Simulation summary

| formula | symmetry | theory | calculated electronic energy gap Eg in the G0W0 approximation [eV] |
|---|---|---|---|
| TlIn2Ga2O6(AsO4) | R-3 | G₀W₀@r2SCAN | 2.86 |
| hexagonal BaP2N4 | P6_322, #182 | G₀W₀@r2SCAN | 4.65 |
| monoclinic Th2SrBaRb4O8 | C2/m, #12 | G₀W₀@r2SCAN | 5.03 |
| calcite CaCO3 | R-3c, #167 | G₀W₀@r2SCAN | 8.86 |